At the TASK level, SiSe2 [No. 14] (ε_[010] = -3%, uniaxial) shows a calculated electronic band gap of 3.35 eV. When unstrained SiSe2 (phase not stated) is measured, the band gap is 2.4 eV.